bare Ir(111), ordered monolayer of the phosphonic acid C11H25O4P (R-PO(OH)2 → RPO3H* + ½ H2, R = 11-hydroxyundecyl), 5.24 molecules per nm², 1 per cell | r2SCAN+rVV10 on rev-vdW-DF2 geometries (remark: not checked against measurements) | surface work function prior to functionalisation: 5.64 eV
amorphous Ta2O5 with 4.7 OH per nm², reaction O-Ti(NMe2)3* + H2O → O-Ti(NMe2)2(OH)* + HNMe2 (co-reactant's ligand exchange; following O-H* + Ti(NMe2)4 → O-Ti(NMe2)3* + HNMe2; the grafted Ti is bonded to two O and one OH of the surface), 1.27 nm² cell | r2SCAN+rVV10 (remark: one patch of a glass that a learned potential made; other bonds change too) | net charge of the reacting Ti atom from Bader analysis of the transition state: 2.11 e | net charge of the reacting N atom from Bader analysis of the transition state: -1.19 e
Mo atom dissolved interstitially in amorphous Sc₂O₃, q = +4, midgap Fermi level, mean over the most stable site in each supercell | HSE06 on r2SCAN geometries (remark: not checked against measurements; a learned potential made the glass) | incorporation energy relative to an isolated Mo atom: -6.53 eV
amorphous indium gallium zinc oxide with an atomic ratio of In:Ga:Zn = 1:1:2, Zn atom (neighbours O at 1.90, 1.95 and 2.08 Å; H at 1.61 Å; nearest metal In at 3.21 Å; 1.61 Å from the defect) at interstitial H (charge -1; as H on metal; nearest metals Zn at 1.6 Å, Ga at 1.8 Å, Zn at 2.9 Å, Ga at 3.0 Å and Ga at 3.3 Å) | r2SCAN ΔSCF (remark: not checked against measurements; a learned potential made the glass; usually not the lowest form at this charge; includes a lasting rearrangement of the glass; without the cell's charged background, about 0.2 eV higher per unit of positive charge) | ΔEB(Zn 2p) with respect to the pristine-film Zn average: -0.57 eV
wurtzite AlN in P63mc, Ti on Al's site next to Y on Al's site, charge -1, spin 1, about Cs symmetry, nucleus: Al with 4 N at 1.81 to 1.92 Å, 3.32 Å from the atom with the most spin, mean of 2 alike | r2SCAN on HSE06 geometries | net spin within the atom's Voronoi cell: 0.010 electrons
individual Hf atom on a free-standing 1H-WSe₂ membrane with a hole of one W atom and the six Se atoms bonded to it, landing site, 74 atoms in the sheet supercell | r2SCAN+rVV10 | highest occupied level relative to vacuum on the atom side: -5.32 eV | E_LUMO vs. vacuum level on the side with the atom: -5.12 eV
Ge(100)-p(2×2) with tilted dimers and no adsorbates, reaction SiH3* → SiH2* + H* (further dissociation; following SiH3(NiPr2) → SiH3* + NiPr2*; the grafted Si is bonded to one Ge of the surface), surface cell area 1.28 nm² | transition-state theory on HSE06-D3(BJ)//r2SCAN+rVV10 (remark: not checked against measurements; a lower path may exist; a spin crossing wasn't calculated; a structure isn't fully relaxed) | common logarithm of the reaction rate constant over the barrier (s⁻¹) at T = 100 °C: -5.7 | common logarithm of the reaction rate constant over the barrier (s⁻¹) at T = 200 °C: -1.7 | common logarithm of the reaction rate constant over the barrier (s⁻¹) at T = 300 °C: 0.9 | common logarithm of the reaction rate constant over the barrier (s⁻¹) at T = 400 °C: 2.8
GeH₂(GeH₃)-GeH₃ germanium cluster model with its Ge-Ge bond oxidized by peroxyacetic acid and HF in aqueous solution, extra explicit H2O: 3, etchant: 1 M and preassociated, oxidation: single-step | LC-ωPBE-D3(BJ)/SMD//B3LYP-D4 (remark: this method missed its lab check) | G_rel of the reactant complex (RC) at 25 °C, with the infinitely separated reactants set to zero: 17.4 kJ/mol
AlN:Mg (rock salt, 6.25 cation% Mg, 2.08% of N sites vacant for charge compensation), σ = 0, single SQS configuration, Al₄₅Mg₃N₄₇ | r2SCAN+rVV10 | volume per cation site: 16.70 Å^3
β-phase Si₃N₄ (0001) surface with areal densities of 6.0 OH/nm² and 6.0 NH/nm², band of the O-H stretch of hydrogen-bonded OH bonded to Si (one mode per cell) at the reacting site after the step O-H* + HfCl4 → O-HfCl3* + HCl, 1.5 nm² supercell | r2SCAN+rVV10 (remark: not checked against measurements; the product may have lower forms) | out-of-plane IR intensity per cell: 0.6 km/mol
the aqueous cleavage of the Zr-O bond of Zr(OH)3-OZr(OH)3 (a cluster model of ZrO2) by HF2⁻, 6 further explicit waters, etchant at 1 mol/L, a path on which the metal first binds the new group | ωB97M-V/SMD//B3LYP-D4 (remark: this method missed its lab check; includes the metal's uptake of water; the metal may hold too few waters; forms with a further bridge, which can be much lower, were left out) | G_rel of the reactant complex (RC) at 25 °C, with the infinitely separated reactants set to zero: -104.1 kJ/mol | ΔG‡(TS1) vs. separated reactants (Zr–F formation, 25 °C): -76.7 kJ/mol | free-energy difference at 25 °C (first intermediate, with the bond intact and a non-water entering group attached to the metal, minus separated reactants): -133.0 kJ/mol | ΔG_TS2 relative to the free reactants (Zr-F bond forming, T = 25 °C): -102.9 kJ/mol | Gibbs free energy of the second intermediate (bond intact, new non-water ligand on the metal) relative to the separated reactants at 25 °C: -160.1 kJ/mol | Gibbs energy of the third transition state relative to the separated reactants (Zr-O forms and Zr-O breaks, 25 °C): -99.8 kJ/mol
hydroxylated m-HfO₂(1̄11) slab with 2.3 singly coordinated and 2.3 bridge-bonded OH groups per nm² of surface, Cl atom (bonded to Nb; Cl-Nb 2.32 Å; one of 2 alike) of intact adsorbed NbCl5, surface concentration Γ = 0.76 nm⁻² | PBEsol ΔSCF on r2SCAN+rVV10 geometries (remark: not checked against measurements; a bond of the surface opens) | Cl 2p3/2 CLS relative to gas-phase NbCl₅ (Cl bonded to Nb, averaged over 5 atoms): -1.87 eV
the reaction Al(C2H5)(Cp)* → Al(Cp)* + C2H5* on Al-terminated NiAl(100) | RPBE//rev-vdW-DF2 (remark: this method puts whole depositions too far uphill; an adsorbate's ring lies on the surface, and has nearly left its metal) | reaction energy with each species adsorbed separately: -0.26 eV
a shorted capacitor of polar (Pca21) Hf0.5Zr0.5O2 (001) between O-ended IrO2(100) electrodes, 8 cation planes thick, ordered alloy, rutile IrO2 strained to fit the film, abrupt single-domain model, polarization counted from cubic fluorite, with 1/2 N added for each outermost cation at its top interface, polarized toward the top interface | PBEsol on r2SCAN+rVV10 geometries (remark: the same calculation in HSE06 missed its lab check) | electron SBH at the interface on the tail side of the polarization vector: 3.05 eV | electron barrier height for polarization directed toward the interface: 2.31 eV | hole injection barrier at the electrode from which the polarization points away: 0.94 eV | p-type SBH (polarization into the interface): 1.68 eV
amorphous indium gallium zinc oxide with an atomic ratio of In:Ga:Zn = 1:3:2, In atom (bonded to 6 O; 3.65 Å from the defect) at an O vacancy (charge 0; the missing O was bonded to 2 Ga and 1 Zn; nearest metals Ga at 1.5 Å, Ga at 1.5 Å, Zn at 2.0 Å, Ga at 2.9 Å and Zn at 3.5 Å) | r2SCAN meta-GGA (remark: not checked against measurements; a learned potential made the glass; with the core hole its sign may differ) | In 1s XPS binding energy shift (initial-state approximation) referenced to the mean of all In sites in the defect-free film: -0.05 eV | In 1s binding energy shift in the initial-state approximation, relative to the same atom without the defect: 0.02 eV
Y at the coincidence-site interface formed by joining Cu(111) to Ru(0001), 1 solute per 0.72 nm², 13:12 surface unit cell match, twist angle 16.1°, Ru strain -2.7% and -2.7% | DFT (PBEsol) (remark: not checked against measurements; an idealized interface, with no sites tried inside the Ru) | segregation energy at the most stable site, relative to a substitutional site in bulk Cu (negative = favorable segregation): -0.82 eV
RuO4 adsorbed on Ru(10-15) precovered with 14.8 H per nm², 1.35 nm² cell | rev-vdW-DF2 (remark: the layer rearranges into a higher form than its reference, and a lower one may exist; the layer has a lower arrangement that the search missed) | minimum Ru-Ru bond length between adsorbate and surface: 2.49 Å | shortest adsorbate-to-substrate O–Ru bond distance: 1.98 Å | r_max(Ru–O), adsorbate-internal bonds: 2.08 Å
amorphous indium gallium zinc oxide with an atomic ratio of In:Ga:Zn = 2:1:3, O atom (neighbours Ga at 1.93 Å (which has 4 O), Zn at 1.95 Å (4 O), Zn at 2.07 Å (4 O), In at 2.38 Å (6 O)), quenched structure 6 without defects, reorganized into a lower-energy form, spectrum broadened by 1 eV, energy scale aligned using the measured ZnO peak | r2SCAN with half a core hole (remark: not checked against measurements; a learned potential made the glass) | O K-edge XANES peak height (absolute cross section, peak 1 of 4): 1.44 Mb | O K-edge XAS intensity at the top of peak 2 of 4 (as a cross section): 1.07 Mb | O K-edge absorption cross section at the 3rd of 4 peaks: 0.42 Mb | O K-edge XAS intensity at the top of peak 4 of 4 (as a cross section): 0.41 Mb
hydroxyl-covered wurtzite-type ZnO(0001) bearing 5.6 bridge-bonded OH groups per square nanometer, surface Zn atom (bonded to 4 O, and to O of the adsorbate; 1.2 Å below the adsorbate-free surface's top heavy atom; one of 2 alike) beside intact adsorbed hexafluoroacetylacetone (enol), surface concentration Γ = 0.92 nm⁻² | r2SCAN+rVV10 (remark: the slab has an unscreened polarization field; a bond of the surface opens) | shortest Zn–O bond: 2.02 Å | d_max(Zn–O): 2.15 Å | Zn–O bond length to the adsorbate: 2.23 Å
the reaction O2* → 2 O* on Si-terminated Mo3Si(110) precovered with 17.0 O per nm², 1.35 nm² cell | optB88-vdW//rev-vdW-DF2 (remark: the same calculation in rev-vdW-DF2 missed its lab check on clean surfaces' barriers; the layer has a lower arrangement that the search missed; the surface itself rearranges; counts from the reactant's rearranged layer; the search may have missed a lower arrangement of the layer; may include a further rebuilding of the surface; the clean surface's value is doubtful) | transition-state destabilisation relative to the clean surface, both energies referenced to the gas (positive = less stable): -0.06 eV
antipolar Pbca-HfO₂ with 6.25% of the host cations replaced by lithium and 4.69% of the oxygen sites left vacant to compensate, σ = 0, single SQS configuration, Hf₃₀Li₂O₆₁ | HSE06 on r2SCAN+rVV10 geometries (remark: not checked against measurements) | highest occupied state relative to that of the ferroelectric Pca2_1 phase (anion alignment): -0.07 eV | CBO with respect to the polar Pca21 phase, aligned at the anions: -0.15 eV
Ga/V co-doped tetragonal ZrO₂ (P42/nmc) with 3.12% Ga and 3.12% V on the cation sites, σ = 0, single SQS configuration, Zr₃₀GaVO₆₄ | r2SCAN+rVV10 (remark: not checked against measurements) | calculated E_gap (counting any defect levels): 2.79 eV
the reaction Al(CH3CH(CH2)CH3)* → Al* + CH3CH(CH2)CH3* on Al/Cu-terminated η2-CuAl(001) (axes b < c < a) | r2SCAN+rVV10//rev-vdW-DF2 (remark: this method puts whole depositions too far uphill) | reaction energy with each species adsorbed separately: -0.19 eV
TaSi₂ in P6₂22, interstitial Cl diffusion, slowest direction, parallel to [001] | r2SCAN+rVV10 + harmonic transition-state theory on rescaled r2SCAN geometries and vibrations (remark: not checked against measurements; one saddle of the network is mostly a move of host atoms, with an assumed prefactor; most of the impurity would be trapped at vacancies, so a measured diffusivity would be lower) | common logarithm of the diffusion constant in m² s⁻¹ at 100 °C: -19.1 | common logarithm of the diffusion constant in m² s⁻¹ at 400 °C: -13.8 | common logarithm of the diffusion constant in m² s⁻¹ at 800 °C: -11.4 | apparent activation energy of the diffusion coefficient at 400 °C: 0.87 eV | common logarithm of the diffusion frequency factor D₀ in m²/s at 400 °C: -7.3
α-quartz SiO₂(101̄0) with 7.6 × 10¹⁴ vicinal silanols cm⁻², etch step (*O)2SiF2 + HF(g) + H2O(g) → (*O)SiF3 + *OH + H2O(g) (HF breaking the Si-O back bond, with H2O as the proton's relay; once the site has reacted with 1 HF), 1.31 nm² supercell | r2SCAN+rVV10 | ZPE correction to the activation energy from the adsorbed state: 0.03 eV | zero-point correction to the barrier measured from the separated reactants: 0.20 eV | vibrational zero-point term in the energy of co-adsorption of both unreacted molecules: 0.17 eV | ZPVE term in ΔEr (sep. reactants → sep. products): 0.10 eV
gas-phase abstraction reaction of AlCl₃ with GeH₃ to give AlCl₂ and GeH₃Cl | r2SCAN-D4//ωB97X-D3(BJ) | 298 K reaction enthalpy: 73.0 kJ/mol
amorphous In-Ga-Zn oxide (In:Ga:Zn = 1:3:6), O atom (bonded to 1 In, 1 Ga and 2 Zn; 3.32 Å from the defect) at an O vacancy (charge +2; the missing O was bonded to 1 In and 3 Zn; nearest metals Zn at 2.2 Å, Zn at 2.2 Å, Zn at 2.3 Å, In at 2.4 Å and Zn at 3.0 Å) | LAK on r2SCAN geometries (remark: such values missed their lab check; a learned potential made the glass; includes a lasting rearrangement of the glass) | ¹⁷O QCC (C_Q): 2.01 MHz
Si₃N₄ on polar-face Al₀.₂₅Ga₀.₇₅N, N atom (bonded to 1 N at 1.52 Å, 2 Si at 1.90 to 1.92 Å and 1 Ga at 2.13 Å; 0.0 Å from the defect's centre; 1.4 Å into the amorphous Si3N4 from the interface at the metal face (0001) of Al0.25Ga0.75N) at an N dangling bond (backed by two Si and one Ga) (charge +1; 1.4 Å into the amorphous Si3N4 from the interface at the metal face (0001) of Al0.25Ga0.75N) in a stack | HSE06 ΔSCF (remark: atoms' shifts narrowly missed their lab check; one small model of the interface) | ΔBE (N 1s, same atom, with defect minus without): 1.95 eV
the gas-phase dissociative electron attachment e⁻ + ZnH(OSiMe3) → Zn(OSiMe3)⁻ + H | CCSD(T)//ωB97X-D3(BJ) (remark: not checked against measurements) | thermochemical reaction threshold ΔE(0 K): 1.53 eV
gas-phase ligand exchange Ti(N(CH3)2)3Cp + SiH2Cl2 → Ti(N(CH3)2)2CpCl + SiH2ClN(CH3)2 | ωB97M-V//ωB97X-D3(BJ) | Eckart tunneling correction factor for the highest transition state at 100 °C: 1 | Eckart tunneling correction factor for the highest transition state at 200 °C: 1 | Eckart tunneling correction factor for the highest transition state at 300 °C: 1 | Eckart tunneling correction factor for the highest transition state at 400 °C: 1
one adsorbed magnesium atom at a step with a triangular microfacet (B type) on the (111) surface of platinum | r2SCAN+rVV10 (remark: this method missed its lab check on barriers; the slab's magnetism may be an artefact) | terrace migration energy for hopping, upper terrace: 0.147 eV | migration barrier along the step bottom, by hopping: 0.231 eV | descent saddle-point energy for the hop mechanism, relative to the upper-edge adsorption site: 0.512 eV | ES barrier for descent by hopping, E_saddle(step) − E_saddle(terrace): 0.455 eV | exchange barrier for interlayer transport down the step, measured from the upper-edge site: 0.755 eV | ΔEES for the exchange mechanism, ETS(descent) − ETS(terrace): 0.697 eV
one Mg adatom at the A step of Cu(111), the step with a square microfacet | r2SCAN+rVV10 (remark: this method missed its lab check on barriers) | terrace migration energy for hopping, upper terrace: 0.027 eV | migration barrier along the step bottom, by hopping: 0.159 eV | descent saddle-point energy for the hop mechanism, relative to the upper-edge adsorption site: 0.488 eV | ES barrier for descent by hopping, E_saddle(step) − E_saddle(terrace): 0.494 eV | exchange barrier for interlayer transport down the step, measured from the upper-edge site: 0.574 eV | ΔEES for the exchange mechanism, ETS(descent) − ETS(terrace): 0.581 eV